AgHg₂GaSe₂S₂ [#42] was studied in PBE0-1/3 (remark: doubtful: it includes the strain energy of another functional's geometry), where its enthalpy of mixing ΔH_mix from the I4̄2m end members AgHg₂GaSe₄ and AgHg₂GaS₄ equals 6.056 meV atom⁻¹.